Computed values

Cu<sub>2</sub>BaSi(10-10) surface (P6<sub>3</sub>/mmc), 10.7 Å thick layer
functional: r²SCAN
average nearest-neighbor distance: 2.549 angstrom
extent of the slab's atomic coordinates along the surface normal: 9.740 angstrom
shortest interatomic distance: 2.333 angstrom